Task: estimate the r2SCAN result for an O atom (bonded to 2 In and 2 Zn; 3.02 Å from the defect) at an O vacancy (charge +2; the missing O was bonded to 3 In and 1 Zn; nearest metals In at 2.4 Å, In at 2.5 Å, Zn at 2.7 Å, In at 2.9 Å and Zn at 3.1 Å) in amorphous phase of In-Ga-Zn-O with 5:1:6 cation stoichiometry (remark: not checked against measurements; a learned potential made the glass; without the cell's charged background, about 0.2 eV higher per unit of positive charge; with the core hole its sign may differ).
Answer: initial-state O 1s core-level binding energy shift relative to the O average in the defect-free film 0.08 eV and initial-state ΔBE(O 1s) vs. the same atom without the defect 0.27 eV

Task: estimate the HSE06 (relaxed in HSE06) result for a single H trapped at an O vacancy in amorphous In–Ga–O with an In:Ga cation ratio of 1:5 (averaged over sites) (remark: a learned potential made the glass; not checked against measurements; leaves out levels buried in the valence band, so may be too shallow; some of its traps are shallow in r2SCAN, and may ionise in a larger cell).
Answer: filled Kohn-Sham defect level relative to the conduction band minimum, charge -1 -1.48 eV

Task: estimate the r²SCAN+rVV10 result for layered hexagonal (held flat) GaN with La on 16.7% of the cation sites (stress-free, one quasi-random Ga40La8N48 cell).
Answer: mean atomic charge of Ga from Bader analysis 1.63 e, mean atomic charge of La from Bader analysis 1.87 e and mean atomic charge of N from Bader analysis -1.67 e

Q: What does DD-r²SCAN give for the Va_Al defect in aluminum nitride (μ_tot(q = 0) = 3 μB, μ_tot(q = -1) = 2 μB) (remark: such values missed their lab check)?
A: The full width at half maximum of the emission band at 0 K for electron capture at charge 0 is 0.41 eV and the PL band width W(0 K) for hole capture by the -1 state is 0.49 eV.

Q: What does ωB97M-V//ωB97X-D3(BJ) give for the dissociation of SeI2⁻ into SeI⁻ and I in the gas phase (remark: not checked against measurements)?
A: The 0 K dissociation energy is 1.40 eV.

Q: What does PBEsol ΔSCF on r²SCAN+rVV10 geometries give for a C atom (bonded to 3 H and Al; one of 2 alike) of intact adsorbed AlMe2(OiPr) on bare NiAl(110) (coverage 1.08 per nm²) (remark: its lab check passed, but had no case like this)?
A: The C 1s binding energy (referenced to the Fermi level, calibrated to one measured line) is 282.99 eV.

Task: estimate the rev-vdW-DF2 with spin-orbit coupling result for a 6-layer stack of H-MoTe2 in AbA BcB AbA BcB AbA BcB stacking (bottom-up stacking notation, uppercase anions) (remark: not checked against measurements).
Answer: VBM weight on layer 6 from the bottom 29 %, conduction band minimum at 0.63 of the way along Γ–K relative to the top vacuum level -4.188 eV, fraction of the CBM state localized on layer 1 from the bottom 6 %, fraction of the CBM state localized on layer 2 from the bottom 15 %, fraction of the CBM state localized on layer 3 from the bottom 29 % and fraction of the CBM state localized on layer 4 from the bottom 24 %

Q: What does optB88-vdW//rev-vdW-DF2 give for the reaction CH2NC* → CH2* + CN* on W(110) (remark: not checked against measurements)?
A: The reaction energy for separately adsorbed reactants and products is -1.37 eV.